CaPt₃P (calcium platinum phosphide) (space group #107)
functional: DFT (r2SCAN)
orbital-resolved DOS at EF for Ca 3d (eV⁻¹ per Ca atom): 0.41
orbital-resolved DOS at EF for Pt 5d (eV⁻¹ per Pt atom): 0.48
orbital-resolved DOS at EF for P 3p (eV⁻¹ per P atom): 0.57

BiInSe2 (space group R-3m)
functional: r2SCAN+rVV10
orbital-resolved DOS at EF for Bi 6s (eV⁻¹ per Bi atom): 0.002
orbital-resolved DOS at EF for Bi 6p (eV⁻¹ per Bi atom): 0.024
orbital-resolved DOS at EF for In 5s (eV⁻¹ per In atom): 0.024
orbital-resolved DOS at EF for In 5p (eV⁻¹ per In atom): 0.011
orbital-resolved DOS at EF for Se 4p (eV⁻¹ per Se atom): 0.018

intermetallic TaAl₅ (space group #182)
functional: DFT (r2SCAN)
orbital-resolved DOS at EF for Ta 5d (eV⁻¹ per Ta atom): 1.52
orbital-resolved DOS at EF for Al 3p (eV⁻¹ per Al atom): 0.22

intermetallic Ba₂Zn₃In₂ (space group #12)
functional: DFT (r2SCAN)
orbital-resolved DOS at EF for Ba 5d (eV⁻¹ per Ba atom): 1.07
orbital-resolved DOS at EF for Zn 3d (eV⁻¹ per Zn atom): 0.009
orbital-resolved DOS at EF for In 5s (eV⁻¹ per In atom): 0.051
orbital-resolved DOS at EF for In 5p (eV⁻¹ per In atom): 0.70

intermetallic Nb₁₅Ru (space group #221)
functional: DFT (r2SCAN)
orbital-resolved DOS at EF for Nb 4d (eV⁻¹ per Nb atom): 1.05
orbital-resolved DOS at EF for Ru 4d (eV⁻¹ per Ru atom): 0.54

intermetallic Sr₃In₄ (space group #71)
functional: DFT (r2SCAN)
orbital-resolved DOS at EF for Sr 4d (eV⁻¹ per Sr atom): 0.39
orbital-resolved DOS at EF for In 5s (eV⁻¹ per In atom): 0.021
orbital-resolved DOS at EF for In 5p (eV⁻¹ per In atom): 0.39

intermetallic Zr₂Pd₃Au₂ (space group #12)
functional: DFT (r2SCAN)
orbital-resolved DOS at EF for Zr 4d (eV⁻¹ per Zr atom): 0.62
orbital-resolved DOS at EF for Pd 4d (eV⁻¹ per Pd atom): 0.12
orbital-resolved DOS at EF for Au 5d (eV⁻¹ per Au atom): 0.068

Sr3Ni4Ge4 (space group I-43m)
functional: DFT (r2SCAN)
orbital-resolved DOS at EF for Sr 4d (eV⁻¹ per Sr atom): 0.27
orbital-resolved DOS at EF for Ni 3d (eV⁻¹ per Ni atom): 0.46
orbital-resolved DOS at EF for Ge 4s (eV⁻¹ per Ge atom): 0.017
orbital-resolved DOS at EF for Ge 4p (eV⁻¹ per Ge atom): 0.34

intermetallic Ca₂Pt₅Cu₂In (space group #127)
functional: DFT (r2SCAN)
orbital-resolved DOS at EF for Ca 3d (eV⁻¹ per Ca atom): 0.19
orbital-resolved DOS at EF for Pt 5d (eV⁻¹ per Pt atom): 0.29
orbital-resolved DOS at EF for Cu 3d (eV⁻¹ per Cu atom): 0.093
orbital-resolved DOS at EF for In 5s (eV⁻¹ per In atom): 0.081
orbital-resolved DOS at EF for In 5p (eV⁻¹ per In atom): 0.58

Rb2LaThS4 (space group P2/m)
functional: r2SCAN+rVV10
orbital-resolved DOS at EF for La 5d (eV⁻¹ per La atom): 1.20
orbital-resolved DOS at EF for La 4f (eV⁻¹ per La atom): 0.15
orbital-resolved DOS at EF for Th 6d (eV⁻¹ per Th atom): 1.52
orbital-resolved DOS at EF for Th 5f (eV⁻¹ per Th atom): 0.41
orbital-resolved DOS at EF for S 3p (eV⁻¹ per S atom): 0.095

LaCu2GaAl (space group I-4m2)
functional: DFT (r2SCAN)
orbital-resolved DOS at EF for La 5d (eV⁻¹ per La atom): 0.93
orbital-resolved DOS at EF for La 4f (eV⁻¹ per La atom): 0.080
orbital-resolved DOS at EF for Cu 3d (eV⁻¹ per Cu atom): 0.13
orbital-resolved DOS at EF for Ga 4s (eV⁻¹ per Ga atom): 0.030
orbital-resolved DOS at EF for Ga 4p (eV⁻¹ per Ga atom): 0.54
orbital-resolved DOS at EF for Al 3p (eV⁻¹ per Al atom): 0.50

HfV14W (space group Cmmm)
functional: DFT (r2SCAN)
orbital-resolved DOS at EF for Hf 5d (eV⁻¹ per Hf atom): 0.76
orbital-resolved DOS at EF for V 3d (eV⁻¹ per V atom): 1.15
orbital-resolved DOS at EF for W 5d (eV⁻¹ per W atom): 0.60